Computed values

crystal; symmetry; method; elastic constant C33 [GPa]; elastic constant C44 [GPa]; Poisson's ratio (Hill average); longitudinal speed of sound in a polycrystal [km/s]; transverse speed of sound in a polycrystal [km/s]; elastic Debye temperature [K]
Hg2Zn2S3Se; P3m1; PBEsol; 120.6; 18.73; 0.349; 3.820; 1.839; 216.2